Relaxed structures from a DFT study of these cases:
- a layer of atomic F on the stepped Mo(321) surface; 10.8 F atoms/nm²
- subsurface interstitial F under the stepped Mo(321) surface
- inward diffusion of F at the stepped Mo(321) surface
- outward diffusion of F at the stepped Mo(321) surface
- the transition state for diffusion of F into the stepped Mo(321) surface

They can include metastable forms, forms that only their symmetry keeps from distorting, and reference structures, such as a clean host or a free molecule. Many lattices were held, and may come from another functional. Learned potentials proposed many of the starting structures, and made any amorphous part.

A slab (6 F and 39 Mo atoms), relaxed in rev-vdW-DF2 with the first 12 atoms held:
45
Lattice="8.1806 0 0 -3.6358 6.802 0 0 0 23.6" pbc="T T F"
Mo 0.909 1.943 5.5
Mo 3.636 1.943 5.5
Mo 6.363 1.943 5.5
Mo 0 4.373 6.341
Mo 2.727 4.373 6.341
Mo 5.454 4.373 6.341
Mo 0 0 7.183
Mo 2.727 0 7.183
Mo 5.454 0 7.183
Mo -0.909 2.429 8.025
Mo 1.818 2.429 8.025
Mo 4.545 2.429 8.025
Mo -1.85 4.842 8.813
Mo 0.877 4.842 8.813
Mo 3.603 4.842 8.813
Mo 0.882 0.462 9.689
Mo 3.609 0.462 9.689
Mo 6.336 0.462 9.689
Mo -0.002 2.901 10.526
Mo 2.725 2.901 10.526
Mo 5.452 2.901 10.526
Mo -0.907 5.344 11.385
Mo 1.82 5.344 11.385
Mo 4.547 5.344 11.385
Mo 1.842 0.953 12.261
Mo 4.569 0.953 12.26
Mo 7.296 0.953 12.26
Mo 0.88 3.386 13
Mo 3.607 3.386 13
Mo 6.334 3.386 13
Mo -2.711 5.673 13.905
Mo 0.016 5.673 13.905
Mo 2.743 5.673 13.905
Mo -0.09 1.519 14.69
Mo 2.637 1.519 14.69
Mo 5.364 1.519 14.69
Mo -0.874 3.787 15.535
Mo 1.853 3.787 15.535
Mo 4.58 3.787 15.535
F 1.184 0.255 15.813
F 3.91 0.255 15.813
F 6.637 0.254 15.813
F 0.487 4.085 17.071
F 3.214 4.085 17.071
F 5.94 4.086 17.07

A slab (6 F and 39 Mo atoms), relaxed in rev-vdW-DF2 with the first 12 atoms held:
45
Lattice="8.1806 0 0 -3.6358 6.802 0 0 0 23.6" pbc="T T F"
Mo 0.909 1.943 5.5
Mo 3.636 1.943 5.5
Mo 6.363 1.943 5.5
Mo 0 4.373 6.341
Mo 2.727 4.373 6.341
Mo 5.454 4.373 6.341
Mo 0 0 7.183
Mo 2.727 0 7.183
Mo 5.454 0 7.183
Mo -0.909 2.429 8.025
Mo 1.818 2.429 8.025
Mo 4.545 2.429 8.025
Mo -1.848 4.84 8.808
Mo 0.877 4.844 8.813
Mo 3.605 4.845 8.806
Mo 0.882 0.463 9.688
Mo 3.606 0.466 9.689
Mo 6.342 0.463 9.691
Mo -0.008 2.903 10.537
Mo 2.726 2.906 10.52
Mo 5.449 2.909 10.523
Mo -0.906 5.344 11.379
Mo 1.82 5.339 11.364
Mo 4.549 5.347 11.389
Mo 7.291 0.949 12.247
Mo 4.565 0.958 12.225
Mo 1.823 0.974 12.258
Mo 0.882 3.372 13.026
Mo 3.611 3.408 12.99
Mo 6.344 3.364 13.044
Mo -2.699 5.713 13.921
Mo 0.004 5.747 13.85
Mo 2.71 5.721 13.907
Mo 2.711 1.44 14.642
Mo 5.323 1.515 14.633
Mo -0.008 1.596 14.84
Mo 4.535 3.786 15.534
Mo -0.922 3.86 15.523
Mo 1.824 3.9 15.495
F 6.57 0.199 15.728
F 1.289 0.243 15.838
F -0.372 2.19 16.798
F 0.528 4.637 16.896
F 5.869 4.226 17.034
F 3.175 4.093 17.056

A slab (6 F and 39 Mo atoms), relaxed in rev-vdW-DF2 with the first 12 atoms held:
45
Lattice="8.1806 0 0 -3.6358 6.802 0 0 0 23.6" pbc="T T F"
Mo 0.909 1.943 5.5
Mo 3.636 1.943 5.5
Mo 6.363 1.943 5.5
Mo 0 4.373 6.341
Mo 2.727 4.373 6.341
Mo 5.454 4.373 6.341
Mo 0 0 7.183
Mo 2.727 0 7.183
Mo 5.454 0 7.183
Mo -0.909 2.429 8.025
Mo 1.818 2.429 8.025
Mo 4.545 2.429 8.025
Mo -1.846 4.843 8.809
Mo 0.876 4.842 8.814
Mo 3.602 4.843 8.806
Mo 0.881 0.46 9.69
Mo 3.605 0.463 9.691
Mo 6.336 0.469 9.679
Mo -0.007 2.903 10.538
Mo 2.717 2.9 10.529
Mo 5.452 2.911 10.52
Mo -0.913 5.348 11.393
Mo 1.818 5.341 11.367
Mo 4.55 5.35 11.367
Mo 4.563 0.974 12.222
Mo 7.283 0.959 12.249
Mo 1.816 0.967 12.278
Mo 0.863 3.385 13.046
Mo 3.618 3.38 13.019
Mo 6.345 3.397 13.024
Mo 2.693 5.744 13.844
Mo -2.724 5.732 13.928
Mo -0.024 5.758 13.926
Mo 2.705 1.589 14.62
Mo 5.421 1.445 14.658
Mo -0.193 1.414 14.762
Mo -0.958 3.778 15.528
Mo 4.538 3.862 15.508
Mo 1.817 3.986 15.454
F 3.926 0.308 15.825
F -3.298 6.481 15.884
F 1.498 1.834 16.326
F 3.186 4.096 17.037
F 0.418 4.332 16.963
F 5.906 3.985 17.088

A slab (6 F and 39 Mo atoms), relaxed in rev-vdW-DF2 with the first 12 atoms held:
45
Lattice="8.1806 0 0 -3.6358 6.802 0 0 0 23.6" pbc="T T F"
Mo 0.909 1.943 5.5
Mo 3.636 1.943 5.5
Mo 6.363 1.943 5.5
Mo 0 4.373 6.341
Mo 2.727 4.373 6.341
Mo 5.454 4.373 6.341
Mo 0 0 7.183
Mo 2.727 0 7.183
Mo 5.454 0 7.183
Mo -0.909 2.429 8.025
Mo 1.818 2.429 8.025
Mo 4.545 2.429 8.025
Mo -1.845 4.838 8.83
Mo 0.87 4.832 8.827
Mo 3.609 4.819 8.795
Mo 6.269 0.56 9.501
Mo 0.938 0.47 9.697
Mo 3.609 0.462 9.734
Mo -0.004 2.864 10.567
Mo 2.738 2.899 10.573
Mo 5.477 2.894 10.599
F 3.172 6.527 11.285
Mo -0.89 5.315 11.441
Mo 1.681 5.166 11.466
Mo 4.719 5.206 11.511
Mo 1.878 0.961 12.324
Mo 4.542 0.976 12.359
Mo 7.427 1.151 12.606
Mo 0.919 3.416 13.139
Mo 3.628 3.385 13.114
Mo 6.367 3.381 13.176
Mo -2.695 5.699 14.013
Mo 0.02 5.753 13.995
Mo 2.691 5.679 14.108
Mo 2.726 1.433 14.737
Mo 5.342 1.529 14.81
Mo -0.075 1.596 14.951
Mo 4.581 3.794 15.659
Mo -0.856 3.899 15.674
Mo 1.855 3.861 15.653
F 1.273 0.335 16.002
F 6.633 0.288 15.983
F 3.229 4.043 17.203
F 0.522 4.202 17.207
F 5.939 4.19 17.185

A slab (6 F and 39 Mo atoms), relaxed in rev-vdW-DF2 with the first 12 atoms held:
45
Lattice="8.1806 0 0 -3.6358 6.802 0 0 0 23.6" pbc="T T F"
Mo 0.909 1.943 5.5
Mo 3.636 1.943 5.5
Mo 6.363 1.943 5.5
Mo 0 4.373 6.341
Mo 2.727 4.373 6.341
Mo 5.454 4.373 6.341
Mo 0 0 7.183
Mo 2.727 0 7.183
Mo 5.454 0 7.183
Mo -0.909 2.429 8.025
Mo 1.818 2.429 8.025
Mo 4.545 2.429 8.025
Mo -1.846 4.828 8.844
Mo 0.844 4.878 8.796
Mo 3.608 4.864 8.799
Mo 3.615 0.427 9.673
Mo 0.878 0.452 9.721
Mo 6.342 0.463 9.715
Mo 2.625 3.06 10.321
Mo -0.012 2.898 10.573
Mo 5.516 2.911 10.556
Mo -0.89 5.334 11.437
Mo 4.557 5.313 11.415
Mo 1.867 5.31 11.452
F 3.287 2.06 11.943
Mo 7.328 0.918 12.347
Mo 4.763 0.747 12.417
Mo 1.72 0.79 12.38
Mo 0.895 3.367 13.124
Mo 6.356 3.356 13.111
Mo 3.695 3.577 13.289
Mo 0.043 5.663 14.012
Mo 2.762 5.719 14.11
Mo -2.644 5.757 14.053
Mo 2.677 1.444 14.822
Mo -0.031 1.527 14.824
Mo 5.335 1.505 14.78
Mo -0.828 3.856 15.634
Mo 4.544 3.716 15.691
Mo 1.844 3.754 15.709
F 1.204 0.208 15.969
F 6.626 0.289 15.967
F -2.2 4.241 17.127
F 0.486 3.996 17.25
F 3.212 3.945 17.263

A slab (6 F and 39 Mo atoms), relaxed in rev-vdW-DF2 with the first 12 atoms held:
45
Lattice="8.1806 0 0 -3.6358 6.802 0 0 0 23.6" pbc="T T F"
Mo 0.909 1.943 5.5
Mo 3.636 1.943 5.5
Mo 6.363 1.943 5.5
Mo 0 4.373 6.341
Mo 2.727 4.373 6.341
Mo 5.454 4.373 6.341
Mo 0 0 7.183
Mo 2.727 0 7.183
Mo 5.454 0 7.183
Mo -0.909 2.429 8.025
Mo 1.818 2.429 8.025
Mo 4.545 2.429 8.025
Mo 0.911 4.873 8.575
Mo -1.874 4.838 8.81
Mo 3.623 4.839 8.855
Mo 0.897 0.43 9.719
Mo 6.322 0.43 9.719
Mo 3.608 0.524 9.724
Mo -0.067 2.637 10.607
Mo 2.792 2.875 10.597
Mo 5.466 2.901 10.604
F 0.545 4.581 10.573
Mo 4.581 5.36 11.482
Mo -1.017 5.434 11.602
Mo 2.022 5.497 11.646
Mo 4.59 0.981 12.341
Mo 1.863 0.981 12.362
Mo 7.337 0.969 12.406
Mo 3.635 3.407 13.114
Mo 6.35 3.392 13.139
Mo 0.92 3.375 13.178
Mo 0.044 5.726 14.046
Mo -2.686 5.706 14.076
Mo 2.763 5.726 14.102
Mo 2.75 1.439 14.76
Mo 5.364 1.549 14.772
Mo 0.004 1.579 14.82
Mo 1.87 3.823 15.667
Mo 4.6 3.784 15.673
Mo -0.842 3.889 15.666
F 1.262 0.324 15.987
F 6.649 0.366 15.967
F 3.239 4.041 17.213
F 0.526 4.094 17.22
F -2.219 4.154 17.198

A slab (6 F and 39 Mo atoms), relaxed in rev-vdW-DF2 with the first 12 atoms held:
45
Lattice="8.1806 0 0 -3.6358 6.802 0 0 0 23.6" pbc="T T F"
Mo 0.909 1.943 5.5
Mo 3.636 1.943 5.5
Mo 6.363 1.943 5.5
Mo 0 4.373 6.341
Mo 2.727 4.373 6.341
Mo 5.454 4.373 6.341
Mo 0 0 7.183
Mo 2.727 0 7.183
Mo 5.454 0 7.183
Mo -0.909 2.429 8.025
Mo 1.818 2.429 8.025
Mo 4.545 2.429 8.025
Mo -1.847 4.841 8.806
Mo 0.88 4.845 8.806
Mo 3.604 4.842 8.811
Mo 0.879 0.469 9.692
Mo 3.612 0.467 9.692
Mo 6.344 0.467 9.683
Mo -0.007 2.911 10.535
Mo 2.717 2.909 10.532
Mo 5.449 2.907 10.532
Mo -0.908 5.346 11.358
Mo 1.815 5.35 11.392
Mo 4.542 5.358 11.381
Mo 4.554 0.968 12.209
Mo 1.806 0.978 12.256
Mo 7.273 0.965 12.269
Mo 0.86 3.392 13.022
Mo 3.592 3.376 13.018
Mo 6.328 3.381 13.024
Mo -2.722 5.746 13.824
Mo 2.649 5.731 13.902
Mo -0.029 5.807 13.909
Mo 2.723 1.453 14.639
Mo 5.341 1.556 14.742
Mo -0.058 1.605 14.856
Mo 4.515 3.793 15.49
Mo 1.752 3.901 15.485
Mo -0.912 3.957 15.514
F 4.318 6.317 15.547
F 1.481 1.293 16.343
F 6.593 1.34 16.399
F 3.148 4.077 17.006
F 5.878 4.234 17.008
F 0.443 4.241 17.057

A slab (6 F and 39 Mo atoms), relaxed in rev-vdW-DF2 with the first 12 atoms held:
45
Lattice="8.1806 0 0 -3.6358 6.802 0 0 0 23.6" pbc="T T F"
Mo 0.909 1.943 5.5
Mo 3.636 1.943 5.5
Mo 6.363 1.943 5.5
Mo 0 4.373 6.341
Mo 2.727 4.373 6.341
Mo 5.454 4.373 6.341
Mo 0 0 7.183
Mo 2.727 0 7.183
Mo 5.454 0 7.183
Mo -0.909 2.429 8.025
Mo 1.818 2.429 8.025
Mo 4.545 2.429 8.025
Mo -1.838 4.838 8.801
Mo 0.877 4.849 8.807
Mo 3.609 4.843 8.81
Mo 0.881 0.471 9.702
Mo 3.6 0.484 9.684
Mo 6.334 0.461 9.681
Mo -0.009 2.898 10.536
Mo 2.729 2.91 10.547
Mo 5.449 2.918 10.543
Mo 1.699 5.289 11.315
Mo 4.619 5.338 11.328
Mo -0.906 5.346 11.379
Mo 4.539 1.008 12.196
Mo 1.838 0.937 12.263
Mo 7.346 1.14 12.306
F 3.13 5.979 12.685
Mo 3.612 3.317 13.149
Mo 0.93 3.408 13.102
Mo 6.33 3.416 13.073
Mo 0.082 5.71 13.948
Mo -2.609 5.676 13.999
Mo 2.801 1.32 14.625
Mo 5.408 1.465 14.722
Mo -0.049 1.584 14.747
Mo 2.647 5.477 14.713
Mo -0.885 3.833 15.613
Mo 4.605 3.613 15.7
Mo 1.886 3.622 15.786
F 1.257 0.349 15.892
F 6.665 0.324 16.062
F 0.44 3.964 17.228
F 5.957 4.099 17.182
F 3.297 3.478 17.329

A slab (6 F and 39 Mo atoms), relaxed in rev-vdW-DF2 with the first 12 atoms held:
45
Lattice="8.1806 0 0 -3.6358 6.802 0 0 0 23.6" pbc="T T F"
Mo 0.909 1.943 5.5
Mo 3.636 1.943 5.5
Mo 6.363 1.943 5.5
Mo 0 4.373 6.341
Mo 2.727 4.373 6.341
Mo 5.454 4.373 6.341
Mo 0 0 7.183
Mo 2.727 0 7.183
Mo 5.454 0 7.183
Mo -0.909 2.429 8.025
Mo 1.818 2.429 8.025
Mo 4.545 2.429 8.025
Mo -1.848 4.842 8.82
Mo 0.874 4.833 8.825
Mo 3.61 4.826 8.833
Mo 6.391 0.496 9.47
Mo 0.907 0.461 9.744
Mo 3.585 0.458 9.701
Mo -0.018 2.861 10.567
Mo 2.74 2.883 10.566
Mo 5.448 2.954 10.568
Mo 1.731 5.111 11.428
Mo -0.892 5.335 11.441
F 6.075 0.206 11.473
Mo 4.617 5.313 11.462
Mo 1.893 0.969 12.344
Mo 4.481 1.039 12.46
Mo 7.532 1.076 12.591
Mo 0.936 3.409 13.132
Mo 3.637 3.415 13.122
Mo 6.359 3.397 13.134
Mo -2.68 5.691 14.001
Mo 0.029 5.738 13.997
Mo 2.718 5.685 14.107
Mo 2.726 1.462 14.796
Mo 5.346 1.545 14.812
Mo -0.039 1.586 14.928
Mo 4.585 3.807 15.661
Mo -0.84 3.897 15.653
Mo 1.881 3.857 15.662
F 1.275 0.337 16.019
F 6.656 0.302 15.964
F 3.243 4.086 17.213
F -2.219 4.187 17.171
F 0.527 4.176 17.2

A slab (6 F and 39 Mo atoms), relaxed in rev-vdW-DF2 with the first 12 atoms held:
45
Lattice="8.1806 0 0 -3.6358 6.802 0 0 0 23.6" pbc="T T F"
Mo 0.909 1.943 5.5
Mo 3.636 1.943 5.5
Mo 6.363 1.943 5.5
Mo 0 4.373 6.341
Mo 2.727 4.373 6.341
Mo 5.454 4.373 6.341
Mo 0 0 7.183
Mo 2.727 0 7.183
Mo 5.454 0 7.183
Mo -0.909 2.429 8.025
Mo 1.818 2.429 8.025
Mo 4.545 2.429 8.025
Mo -1.842 4.845 8.815
Mo 0.881 4.85 8.805
Mo 3.621 4.842 8.803
Mo 0.892 0.468 9.687
Mo 3.606 0.47 9.682
Mo 6.34 0.455 9.686
Mo 0 2.887 10.542
Mo 2.711 2.934 10.52
Mo 5.457 2.908 10.549
Mo 1.816 5.256 11.297
Mo -0.891 5.331 11.403
Mo 4.587 5.34 11.386
Mo 1.845 0.942 12.244
Mo 4.472 1.078 12.155
Mo 7.419 1.017 12.263
F 2.228 6.545 12.972
Mo 0.899 3.376 13.106
Mo 3.58 3.388 13.103
Mo 6.311 3.381 13.07
Mo -2.711 5.649 13.945
Mo -0.038 5.627 14.021
Mo 2.744 1.297 14.645
Mo -0.047 1.535 14.706
Mo 5.305 1.564 14.75
Mo 2.683 5.361 14.687
Mo -0.917 3.848 15.62
Mo 1.859 3.554 15.806
Mo 4.565 3.6 15.769
F 1.211 0.288 15.887
F 6.616 0.336 15.957
F 0.399 3.885 17.237
F 5.928 4.121 17.207
F 3.236 3.437 17.379
